Computed values

Crystal, System, Functional, Remark, Result
α-cristobalite SiO2(101) with 4.9 NH2 per nm², "etch step (*O)3SiF + HCl(g) → (*O)2SiClF + *OH (HCl breaking the Si-O back bond), 1.63 nm² cell", RPBE//r²SCAN+rVV10, "r2SCAN+rVV10 missed its lab check on barriers; the surface is metastable, as it has a lower form", relative TS energy (separated reactants = 0) 1.48 eV; reverse activation barrier 0.38 eV
Si(100)-(2×1):Br with one Br on each dimer atom, "etch step (*Si)2(*SiBr)SiBr + Cl(g) → (*Si)2SiBrCl + *SiBr• (Cl• breaking the Si-Si dimer bond), 1.18 nm² cell", RPBE//r²SCAN+rVV10, r2SCAN+rVV10 missed its lab check on barriers; a barrierless path may exist; semilocal DFT tends to lower or remove radicals' barriers; without the halogen atom's spin-orbit coupling, transition-state energy vs. reactants at infinite separation 0.41 eV
amorphous InGaZnO4, "reaction Ga-O + H2O → Ga-OH + H-O of one molecule with one Ga-O bond, mean over 3 typical bonds", PBE0-D3(BJ) on r²SCAN+rVV10 geometries, "barely checked against measurements; a learned potential made the glass; probably about 0.2 eV too low, to judge by coupled cluster on molecules; the search is unsure in glasses with a metal; many such bonds gave no path; at some sites the attacked bond doesn't fully break; at some sites it includes a lasting rearrangement of the glass; at some sites a higher saddle may lie on the way", transition state energy ETS (referenced to the free gas and pristine glass) 1.40 eV
Si2N2O in the amorphous state, "reaction Si-N + CH3OH → Si-OCH3 + H-N of one molecule with one Si-N bond, at one 1.72 Å bond picked as typical, with the attacked Si bonded to 4 N, and the leaving N to 3 Si at angles of 118° and 128° to the bond", rev-vdW-DF2 on r²SCAN+rVV10 geometries, "barely checked against measurements; a learned potential made the glass; other bonds change too; probably about 0.2 eV too low, to judge by coupled cluster on molecules; the attacked bond doesn't fully break", transition state energy ETS (referenced to the free gas and pristine glass) 3.36 eV; transition-state energy above the molecule's lowest state beside the bond 0.63 eV
amorphous ZnSnO3, "reaction Sn-O + H2O → Sn-OH + H-O of one molecule with one Sn-O bond, at one 2.15 Å bond picked for a low transition state, with the attacked Sn bonded to 6 O, and the leaving O to 2 Sn and 1 Zn at angles of 102° and 103° to the bond", r²SCAN on r²SCAN+rVV10 geometries, "barely checked against measurements; a learned potential made the glass; other bonds change too; probably about 0.2 eV too low, to judge by coupled cluster on molecules; the search is unsure in glasses with a metal; the attacked bond doesn't fully break", transition state energy ETS (referenced to the free gas and pristine glass) 0.51 eV; transition-state energy above the molecule's lowest state beside the bond 0.76 eV